[r2SCAN] Cs2PtF6 (P-3m1), (11-20) surface, 6.2 Å film: electron affinity = 3.17 eV